HSE06 predicts that amorphous InGaZnO4 (cooled at 270 K/ps) (remark: a learned potential made the glass) has a CBM projected onto In, as a share of the total of 23 %, a CBM projected onto Ga, as a share of the total of 12 %, a CBM projected onto Zn, as a share of the total of 14 % and a CBM projected onto O, as a share of the total of 51 %.
HSE06 predicts that a-In-Sn-Zn-O with an In:Sn:Zn atomic ratio of 3:1:2 (remark: a learned potential made the glass; not checked against measurements) has a CBM projected onto In, as a share of the total of 28 %, a CBM projected onto Sn, as a share of the total of 8 %, a CBM projected onto Zn, as a share of the total of 12 % and a CBM projected onto O, as a share of the total of 51 %.